a slab model of the monoclinic HfO₂ (-111) surface (P21/c, free-standing, 6 cation layers) (lanthanum doping in the second cation plane, 2 La in place of Hf plus 1 O vacancy per 44 Å², bare surfaces) was studied in LDA on r2SCAN+rVV10 geometries (remark: the same calculation in r2SCAN+rVV10 missed its lab check), where its La segregation energy with respect to the middle of the slab (negative values favour segregation) equals -0.295 eV per La.
Within LDA on r2SCAN+rVV10 geometries, an isolated slab with 6 metal-atom layers built from bulk P42/nmc ZrO₂ in the (101) orientation (indexed with a = 3.6 Å, b = 3.6 Å, c = 5.2 Å, no adsorbates, La-doped in the second cation layer, 2 La on Zr sites and 1 O vacancy per 45 Å² cell) (remark: the same calculation in r2SCAN+rVV10 missed its lab check; the doped film is only metastable; the doped film is only metastable with the dopants in the middle) is found to have a La segregation energy with respect to the middle of the slab (negative values favour segregation) of -0.367 eV per La.
a free-standing (001) film of 6 cation layers cut from polar orthorhombic (Pca21) Hf0.5Zr0.5O2 (polar axis c, Hf and Zr in alternate planes, 1×2 cell, with 2 × (OH⁻ added on the positive face and H⁺ added on the negative face), doped with 2 La for Hf and 1 O vacancy per 53 Å² cell, dopants in the outermost cation layer at the polarization's positive face) was studied in PBEsol on r2SCAN+rVV10 geometries (remark: the same calculation in r2SCAN+rVV10 missed its lab check; includes a lasting rearrangement of the host; the doped film is only metastable with the dopants in the middle), where its La segregation energy with respect to the middle of the slab (negative values favour segregation) equals -1.015 eV per La.